Simulation summary

- c-BN, Cr substitutional on B (Cr_B), charge +1, spin 1, about Td symmetry, nucleus: Cr with 4 N at 1.77 Å, part of the defect and with the most spin: DFT-HSE06 (remark: transition-metal guests' couplings missed their lab check; the orbital term is left out, and may be large) ⁵³Cr isotropic HFCC a_iso 14.0 MHz, ⁵³Cr dipolar hyperfine coupling A_dip (A∥ = A_iso + 2A_dip) 0.00 MHz